Formula	Space group	Case	Functional	Remark	Result	measured
Bi₂Pd₂O₂Te	I4mm	-	r2SCAN+rVV10	-	total magnetic moment per atom 0.00 μ_B/atom	-
CaTiF6	Fm-3m	-	HSE06	-	calculated minimum direct band gap 7.07 eV	-
Ag₂CuSbO₄	P4₁22	-	r2SCAN+rVV10	-	volume per atom 13.1 Å³/atom	-
Li₃O	R3̄	-	r²SCAN	-	density 1.03 g/cm^3; energy relative to the most stable decomposition products 100 meV atom⁻¹; cohesive energy per atom 3.28 eV/atom; D(EF) 0.09 per eV per atom	-
Na₄Ba₂Pb₂Te₃	R3̄m	-	HSE06 with spin-orbit coupling	-	calculated Eg 0.26 eV	-
α-dinickel orthosilicate	-	-	r2SCAN+U	-	modulus of rigidity 81 GPa; Young's modulus 208 GPa	shear modulus 80.7 GPa (olivine, single crystal, 298 K, Hill average of single-crystal constants, Brillouin scattering)
Pt₂Se	P1̄	nonmagnetic calculation	r2SCAN+rVV10	-	density 14.68 g/cm^3; cohesive energy per atom 5.24 eV/atom; D(EF) 0.527 per eV per atom	-
MnFeGe	P3̄m1	-	r²SCAN	-	volume per atom 13.1 Å³/atom	-
copper oxoselenite (Cu₂O(SeO₃))	Cc	-	r2SCAN+U	-	modulus of rigidity 28 GPa; Young's modulus 75 GPa	-
CrB-type scandium monosilicide	-	-	r²SCAN	-	heat of formation -0.87 eV/atom	-
LaHfNbO₅	P2₁	-	r²SCAN	-	volume per atom 13.2 Å³/atom	-
CoFe₃N₄	P4̄3m	double counting: following, bands: r2scan, kelvin: 600	r2SCAN+DMFT at 600 K, paramagnetic	-	charge gap of the paramagnetic DMFT solution 0.0 eV; DFT+DMFT mass enhancement factor 1.49; Sommerfeld coefficient γ per formula unit from DMFT 13.1 mJ/(mol K²); DMFT persistent local moment 0.36 Bohr magnetons; DMFT local moment μ_loc (instantaneous) 1.83 Bohr magnetons	-
LaNbF₇	P2₁	-	HSE06+D3	the magnetic order is undecided	site magnetic moment (max.) 0.47 Bohr magnetons; spontaneous magnetization 0.00 T; lowest energy among non-FM spin configurations, referenced to FM -1 meV per magnetic atom	-
Nd₂FeIrO₆	P2₁/c	-	r²SCAN	-	heat of formation -2.48 eV/atom	-
Zr₂VCrAs₂	Immm	-	r²SCAN	-	density 7.14 g/cm^3; cohesive energy per atom 5.09 eV/atom; D(EF) 0.521 per eV per atom	-
Zr3FeCo8Al4	Pm-3m	-	r²SCAN	-	heat of formation -0.44 eV/atom	-
V₁₁Mn₈Al₅	Cmmm	-	r²SCAN	-	density 5.69 g/cm^3; cohesive energy per atom 4.24 eV/atom; D(EF) 0.31 per eV per atom	-
MnFeSiO4	Pnma	-	r²SCAN	-	compression modulus 137 GPa	-
Ni₃SnO₅	P3	-	r2SCAN+U+rVV10	-	total magnetic moment per atom 0.00 μ_B/atom	-
CuC	R3̄m	-	r2SCAN+rVV10	-	heat of formation 0.04 eV/atom	-
Fe₇CoRh₆	R3̄	-	r²SCAN	-	volume per atom 13.1 Å³/atom	-
GeRu₂O₆	Immm	-	r²SCAN	-	volume per atom 9.1 Å³/atom	-
ThVC₂	P6₃/mmc	-	r²SCAN	-	heat of formation -0.18 eV/atom	-
CrRuSbO₇	P1	-	r2SCAN+U+rVV10	-	heat of formation -1.55 eV/atom	-